At the PET-MAD-S 1.6 (machine-learned potential) level, Ag2SiTe3 in Cm shows an atomic volume of 30.9 Å^3/atom.
According to PET-MAD-S 1.6 (machine-learned potential), HfK2O6Po in Fm-3m has an atomic volume of 13.9 Å^3/atom.
At the PET-OMat-S (machine-learned potential) level, SiSn in Cm shows an atomic volume of 30.4 Å^3/atom.
At the PBEsol level, CoNi2Pd in P4/mmm (+2% equibiaxial strain in (001)) shows an atomic volume of 11.7 Å^3/atom.
According to MACE-MPA-0 (machine-learned potential), AgCuIrNi5 in Immm has an atomic volume of 12.4 Å^3/atom.
At the PBEsol level, GaMnRu2 in R-3m (-0.75% equibiaxial strain in (10-10)) shows an atomic volume of 12.8 Å^3/atom.
According to PBEsol, Cd4Hg2SeSTe4 in C222 (+1% biaxial strain in the (001) plane) has an atomic volume of 31.8 Å^3/atom.
At the r²SCAN level, Mo2Nb2CN in P3m1 shows an atomic volume of 13.2 Å^3/atom.
At the PBEsol level, NbRuSc in Pmmm shows an atomic volume of 16.7 Å^3/atom.
According to PBEsol, BaCuPSe4 in I-4 has an atomic volume of 28.8 Å^3/atom.
According to PBEsol, NNbO2Pb in P4/mmm (at 6 GPa) has an atomic volume of 12.8 Å^3/atom.
At the PET-OMat-S (machine-learned potential) level, Mo2IrNiSi2 in F-43m (at 2 GPa) shows an atomic volume of 15.5 Å^3/atom.
According to r²SCAN, AsBaBiMg2 in P3m1 (Cm ordered phase, 50% dissimilar pairs) has an atomic volume of 30.5 Å^3/atom.
At the r²SCAN+D3(BJ) level, Ga2SSe in R3m shows an atomic volume of 22.9 Å^3/atom.
According to PET-OMAD-S (machine-learned potential), HfPSc in P4/nmm has an atomic volume of 18.2 Å^3/atom.
According to PBEsol, CuO4Y2 in I4/mmm has an atomic volume of 12.1 Å^3/atom.
At the PBEsol level, Hg2Mg6S7Se in P3m1 shows an atomic volume of 23.7 Å^3/atom.
At the r²SCAN level, Ba3OSi in Pm-3m shows an atomic volume of 30.8 Å^3/atom.
At the HSE06 level, Ga2SeTe3Zn in P1 (P1 ordered phase, 50% dissimilar pairs) shows an atomic volume of 29.2 Å^3/atom.
At the PET-OMAD-S (machine-learned potential) level, Be2CdS2Se in R3m shows an atomic volume of 18.2 Å^3/atom.
According to r²SCAN+D3(BJ), I4Pb in I-42m has an atomic volume of 45.8 Å^3/atom.
At the PET-OMat-S+D3(BJ) (machine-learned potential) level, Mo2SSe3 in P3m1 shows an atomic volume of 19.1 Å^3/atom.
At the r²SCAN+SOC level, Ag2Cl5FTc in I4mm shows an atomic volume of 23.4 Å^3/atom.
According to rev-vdW-DF2, AlGa2N2Sb in P6_3mc (at 1.5 GPa) has an atomic volume of 16.0 Å^3/atom.